Ga7Al3 [C2/m], (110) surface, 15.3 Å film
functional: DFT (r2SCAN)
work function: 4.4 eV

Al2B4N5As [R3], Ge substituting for Al (site 2 of 2), 1 in 8
functional: DFT (r2SCAN)
net spin moment of the cell: 1 μB
largest spin moment on one atom: 0.044 μB

Zr3S4Te2 [P3m1], neutral Zr vacancy (VZr) (site 3 of 3), 36-atom cell
functional: TM
remark: doubtful: the cell, or its vacuum, may be too small for this result
density of states within about 0.4 eV of the Fermi level: 0.267 states/eV per atom

Ca2Rh3AlSi4 [P-4m2], neutral Rh vacancy (5-fold site), 30-atom cell
functional: hybrid DFT (HSE06)
density of states within about 0.4 eV of the Fermi level: 0.363 states/eV per atom

BiCdBaF, slab model of the (100) surface, about 9 Å thick (on the ordered crystal's own axes)
functional: DFT (PBEsol)
computed band gap: 0.5 eV

In2Au4SbBi [I4/mmm], neutral Au on the Sb site (AuSb), 32-atom cell
functional: optB88-vdW
density of states within about 0.4 eV of the Fermi level: 0.411 states/eV per atom

Al4Te4BrClI2 [P1]
functional: r2SCAN+D3(BJ)
energy of formation: -0.9 eV/atom

Al3V2 [C2/m], Ge atom occupying an Al lattice site (Ge_Al) (14-fold site), 16.7% Ge
functional: DFT-LDA
remark: doubtful: the average over energy may be far from the value at the Fermi level itself, and can even change the other way
density of states within about 0.4 eV of the Fermi level: 0.531 states/eV per atom